We ran DFT (r2SCAN) on orthorhombic ScHfZn6 (Amm2, orthorhombic) and found that its number of 3d electrons per scandium atom in filled states is 2.4, its E_F-referenced center of mass of the occupied Sc 3d partial DOS is -1.74 eV, its number of 5d electrons per hafnium atom in filled states is 4.0, its E_F-referenced center of mass of the occupied Hf 5d partial DOS is -2.04 eV, its number of 3d electrons per zinc atom in filled states is 9.9 and its E_F-referenced center of mass of the occupied Zn 3d partial DOS is -7.53 eV.

We ran DFT (r2SCAN) on LaTa4N6 (Cmcm) and found that its number of 2p electrons per nitrogen atom in filled states is 4.1 and its E_F-referenced center of mass of the occupied N 2p partial DOS is -5.12 eV.

We ran DFT (r2SCAN) on Ti5Mo4Pd (P4/mmm) and found that its number of 3d electrons per titanium atom in filled states is 2.8, its E_F-referenced center of mass of the occupied Ti 3d partial DOS is -1.53 eV, its number of 4d electrons per molybdenum atom in filled states is 5.5, its E_F-referenced center of mass of the occupied Mo 4d partial DOS is -1.73 eV, its number of 4d electrons per palladium atom in filled states is 9.2 and its E_F-referenced center of mass of the occupied Pd 4d partial DOS is -3.83 eV.

When orthorhombic C10H6O4N4 (Fmmm, orthorhombic) is calculated with r2SCAN+rVV10, the number of 2p electrons per carbon atom in filled states is 2.3, the carbon 2p band centre (filled states only, valence band top at zero) is -5.75 eV, the number of 1s electrons per hydrogen atom in filled states is 0.5, the hydrogen 1s band centre (filled states only, valence band top at zero) is -7.75 eV, the number of 2p electrons per oxygen atom in filled states is 4.7 and the oxygen 2p band centre (filled states only, valence band top at zero) is -3.62 eV.

We ran DFT (r2SCAN) on AgZnIrF6 (P-31c) and found that its number of 2p electrons per fluorine atom in filled states is 5.6 and its fluorine 2p band centre (filled states only, valence band top at zero) is -5.42 eV.

When orthorhombic La2CrN4 (Pnma, orthorhombic) is calculated with DFT (r2SCAN), the number of 5d electrons per lanthanum atom in filled states is 1.3, the lanthanum 5d band centre (filled states only, valence band top at zero) is -2.48 eV, the number of 4f electrons per lanthanum atom in filled states is 0.2, the lanthanum 4f band centre (filled states only, valence band top at zero) is -1.48 eV, the number of 3d electrons per chromium atom in filled states is 4.1 and the chromium 3d band centre (filled states only, valence band top at zero) is -3.44 eV.

We ran r2SCAN+rVV10 on monoclinic C6H6N2O2S (P2_1/c, monoclinic) and found that its number of 2p electrons per nitrogen atom in filled states is 3.6, its nitrogen 2p band centre (filled states only, valence band top at zero) is -4.18 eV, its number of 3p electrons per sulfur atom in filled states is 3.9 and its sulfur 3p band centre (filled states only, valence band top at zero) is -2.54 eV.

When tetragonal Sr2CuRuO6 (I4/m, tetragonal) is calculated with r2SCAN+U, the number of 3d electrons per copper atom in filled states is 9.1, the E_F-referenced center of mass of the occupied Cu 3d partial DOS is -3.82 eV, the number of 4d electrons per ruthenium atom in filled states is 5.4, the E_F-referenced center of mass of the occupied Ru 4d partial DOS is -4.87 eV, the number of 2p electrons per oxygen atom in filled states is 5.0 and the E_F-referenced center of mass of the occupied O 2p partial DOS is -2.82 eV.

When monoclinic BaAgGa (C2/m, monoclinic) is calculated with DFT (r2SCAN), the number of 4p electrons per gallium atom in filled states is 2.8 and the E_F-referenced center of mass of the occupied Ga 4p partial DOS is -1.90 eV.

When tetragonal HfTiGe2Sb2 (P4mm, tetragonal) is calculated with DFT (r2SCAN), the number of 4p electrons per germanium atom in filled states is 2.8, the E_F-referenced center of mass of the occupied Ge 4p partial DOS is -3.38 eV, the number of 5s electrons per antimony atom in filled states is 1.6, the E_F-referenced center of mass of the occupied Sb 5s partial DOS is -9.31 eV, the number of 5p electrons per antimony atom in filled states is 3.4 and the E_F-referenced center of mass of the occupied Sb 5p partial DOS is -2.93 eV.

When orthorhombic ScAlGe (Pnma, orthorhombic) is calculated with DFT (r2SCAN), the number of 4p electrons per germanium atom in filled states is 3.1 and the E_F-referenced center of mass of the occupied Ge 4p partial DOS is -3.97 eV.

When orthorhombic Co13Ga3 (Amm2, orthorhombic) is calculated with DFT (r2SCAN), the number of 3d electrons per cobalt atom in filled states is 7.8, the E_F-referenced center of mass of the occupied Co 3d partial DOS is -2.67 eV, the number of 4s electrons per gallium atom in filled states is 1.2, the E_F-referenced center of mass of the occupied Ga 4s partial DOS is -7.88 eV, the number of 4p electrons per gallium atom in filled states is 2.7 and the E_F-referenced center of mass of the occupied Ga 4p partial DOS is -4.49 eV.